Q: What does r2SCAN+rVV10 give for SnLa4PTe2 (P2/m, monoclinic)?
A: The unscreened plasma energy of free electrons is 2.96 eV, the least unscreened plasma energy over polarisations is 2.83 eV, the lowest plasmon is 13.83 eV, the sunlight absorbed by an opaque piece is 66 %, the daylight through a 10 nm film is 47 % and the width of hyperbolic range is 0.00 eV.

Task: estimate the r2SCAN result for Sc3Pt4Ga4 (Immm).
Answer: unscreened plasma energy of free electrons 3.96 eV, least unscreened plasma energy over polarisations 3.10 eV, lowest plasmon 13.31 eV, plasmonic quality −ε1/ε2 at 633 nm 0.05, sunlight absorbed by an opaque piece 39 % and daylight through a 10 nm film 25 %

Q: What does r2SCAN give for TiRhPd (P63/mmc)?
A: The unscreened plasma energy of free electrons is 3.98 eV, the least unscreened plasma energy over polarisations is 3.93 eV, the lowest plasmon is 9.83 eV, the sunlight absorbed by an opaque piece is 41 %, the daylight through a 10 nm film is 10 % and the width of hyperbolic range is 0.00 eV.

Task: estimate the r2SCAN result for ZnAu3Ag4 (C2/m, monoclinic).
Answer: unscreened plasma energy of free electrons 7.97 eV, least unscreened plasma energy over polarisations 7.52 eV, plasmonic quality −ε1/ε2 at 633 nm 3.3, sunlight absorbed by an opaque piece 16 %, daylight through a 10 nm film 46 % and width of hyperbolic range 0.00 eV

Task: estimate the r2SCAN result for Au6PdHf2 (C2/m, monoclinic).
Answer: unscreened plasma energy of free electrons 3.65 eV, least unscreened plasma energy over polarisations 2.90 eV, lowest plasmon 11.58 eV, sunlight absorbed by an opaque piece 45 %, daylight through a 10 nm film 26 % and width of hyperbolic range 0.00 eV

Q: What does r2SCAN give for Gd2HfN3 (P-3m1)?
A: The unscreened plasma energy of free electrons is 4.70 eV, the least unscreened plasma energy over polarisations is 3.56 eV, the lowest plasmon is 1.87 eV, the interband onset is 0.33 eV, the width of clear window above plasmon is 0.52 eV and the sunlight absorbed by an opaque piece is 49 %.

Task: estimate the r2SCAN result for Pd4MgY (F-43m, cubic).
Answer: unscreened plasma energy of free electrons 4.17 eV, lowest plasmon 8.55 eV, plasmonic quality −ε1/ε2 at 633 nm 0.25, sunlight absorbed by an opaque piece 37 %, daylight through a 10 nm film 24 % and mean interband ε2 from 800 to 2500 nm 48

Q: What does r2SCAN give for ordered Hf0.5Zr1.5Sb (P-4m2, tetragonal)?
A: The unscreened plasma energy of free electrons is 3.69 eV, the least unscreened plasma energy over polarisations is 2.36 eV, the lowest plasmon is 17.36 eV, the sunlight absorbed by an opaque piece is 45 %, the daylight through a 10 nm film is 24 % and the width of hyperbolic range is 0.00 eV.

Q: What does r2SCAN give for ZnPd5Sc3 (P6_3/mcm, hexagonal)?
A: The unscreened plasma energy of free electrons is 4.64 eV, the least unscreened plasma energy over polarisations is 4.52 eV, the lowest plasmon is 11.01 eV, the sunlight absorbed by an opaque piece is 39 %, the daylight through a 10 nm film is 36 % and the width of hyperbolic range is 0.00 eV.

Task: estimate the r2SCAN+rVV10 result for InCaK2Sb2 (Ibam, orthorhombic).
Answer: unscreened plasma energy of free electrons 2.03 eV, least unscreened plasma energy over polarisations 0.60 eV, lowest plasmon 0.80 eV, interband onset 0.54 eV, width of clear window above plasmon 0.00 eV and sunlight absorbed by an opaque piece 67 %

Q: What does r2SCAN+rVV10 give for In4GeS3 (Pmmn, orthorhombic)?
A: The unscreened plasma energy of free electrons is 3.65 eV, the least unscreened plasma energy over polarisations is 2.48 eV, the lowest plasmon is 14.47 eV, the sunlight absorbed by an opaque piece is 61 %, the daylight through a 10 nm film is 42 % and the width of hyperbolic range is 0.06 eV.

Q: What does r2SCAN give for Pd12TiY3 (P4/mmm, tetragonal)?
A: The unscreened plasma energy of free electrons is 3.76 eV, the lowest plasmon is 9.45 eV, the sunlight absorbed by an opaque piece is 48 %, the daylight through a 10 nm film is 20 %, the width of hyperbolic range is 0.00 eV and the mean interband ε2 from 800 to 2500 nm is 13.

Q: What does r2SCAN give for SnSc3B (Pm-3m, cubic)?
A: The unscreened plasma energy of free electrons is 1.59 eV, the lowest plasmon is 7.61 eV, the sunlight absorbed by an opaque piece is 52 %, the daylight through a 10 nm film is 25 % and the mean interband ε2 from 800 to 2500 nm is 16.

Task: estimate the r2SCAN result for CuIrTiHf (F-43m, cubic).
Answer: unscreened plasma energy of free electrons 3.86 eV, lowest plasmon 14.97 eV, plasmonic quality −ε1/ε2 at 633 nm 0.46, sunlight absorbed by an opaque piece 44 %, daylight through a 10 nm film 49 % and mean interband ε2 from 800 to 2500 nm 42

Task: estimate the r2SCAN result for Pt2TmSi2 (I4/mmm, tetragonal).
Answer: unscreened plasma energy of free electrons 5.19 eV, least unscreened plasma energy over polarisations 4.80 eV, lowest plasmon 17.02 eV, plasmonic quality −ε1/ε2 at 633 nm 0.29, sunlight absorbed by an opaque piece 41 % and daylight through a 10 nm film 34 %

Q: What does r2SCAN give for ZnPdCa (P-62m, hexagonal)?
A: The unscreened plasma energy of free electrons is 4.58 eV, the least unscreened plasma energy over polarisations is 4.50 eV, the lowest plasmon is 10.39 eV, the plasmonic quality −ε1/ε2 at 633 nm is 1.3, the sunlight absorbed by an opaque piece is 30 % and the daylight through a 10 nm film is 41 %.

Task: estimate the r2SCAN result for Al3CuY4 (P4/mmm, tetragonal).
Answer: unscreened plasma energy of free electrons 3.13 eV, least unscreened plasma energy over polarisations 2.91 eV, lowest plasmon 13.20 eV, sunlight absorbed by an opaque piece 44 %, daylight through a 10 nm film 20 % and width of hyperbolic range 0.00 eV

Task: estimate the r2SCAN result for Mg11Y (I4_1/amd, tetragonal).
Answer: unscreened plasma energy of free electrons 3.33 eV, least unscreened plasma energy over polarisations 3.24 eV, lowest plasmon 10.76 eV, plasmonic quality −ε1/ε2 at 633 nm 1.3, sunlight absorbed by an opaque piece 21 % and daylight through a 10 nm film 19 %

Task: estimate the r2SCAN result for In21Pd10Pr4 (C2/m, monoclinic).
Answer: unscreened plasma energy of free electrons 3.41 eV, least unscreened plasma energy over polarisations 1.93 eV, lowest plasmon 12.12 eV, plasmonic quality −ε1/ε2 at 633 nm 0.17, sunlight absorbed by an opaque piece 37 % and daylight through a 10 nm film 19 %

Task: estimate the r2SCAN result for TiTa3B8 (P6/mmm).
Answer: unscreened plasma energy of free electrons 7.38 eV, least unscreened plasma energy over polarisations 6.92 eV, lowest plasmon 23.81 eV, plasmonic quality −ε1/ε2 at 633 nm 0.59, sunlight absorbed by an opaque piece 28 % and daylight through a 10 nm film 25 %

Task: estimate the r2SCAN result for Hf6GeSb2 (P-62m, hexagonal).
Answer: unscreened plasma energy of free electrons 1.82 eV, least unscreened plasma energy over polarisations 1.76 eV, lowest plasmon 17.83 eV, plasmonic quality −ε1/ε2 at 633 nm 0.03, sunlight absorbed by an opaque piece 44 % and daylight through a 10 nm film 19 %

Q: What does r2SCAN give for Zr3Hf2N4 (P-3m1, trigonal)?
A: The unscreened plasma energy of free electrons is 3.98 eV, the least unscreened plasma energy over polarisations is 3.71 eV, the lowest plasmon is 16.28 eV, the plasmonic quality −ε1/ε2 at 633 nm is 0.82, the sunlight absorbed by an opaque piece is 36 % and the daylight through a 10 nm film is 44 %.

Q: What does r2SCAN give for CdRuY4 (F-43m, cubic)?
A: The unscreened plasma energy of free electrons is 1.10 eV, the lowest plasmon is 11.61 eV, the sunlight absorbed by an opaque piece is 42 %, the daylight through a 10 nm film is 19 % and the mean interband ε2 from 800 to 2500 nm is 37.

Q: What does r2SCAN give for Au4AgCu2 (Pbam, orthorhombic)?
A: The unscreened plasma energy of free electrons is 7.05 eV, the least unscreened plasma energy over polarisations is 6.38 eV, the plasmonic quality −ε1/ε2 at 633 nm is 1.1, the sunlight absorbed by an opaque piece is 26 %, the daylight through a 10 nm film is 39 % and the width of hyperbolic range is 0.00 eV.